Simulation summary

Crystal & Space group & Case & Functional & Remark & Result \\
\hline
4H-SiC & P63mc & Mo on Si's site, 4H polytype, quasi-cubic (k) Si site, charge +2 & DFT-PBEsol & from a small supercell, whose images affect the defect strongly & on-site IFC of Mo (softest axis) 27.9 eV/Å²; intermediate principal on-site spring constant k_mid of molybdenum 34.3 eV/Å²; Mo self-force constant along the stiffest principal axis 34.3 eV/Å² \\
zinc-blende boron phosphide & No. 216 & point defect Mo_B, charge state +1, 2 unpaired electrons & DFT-r2SCAN & - & Mo self-force constant (same in all directions) 22.6 eV/Å² \\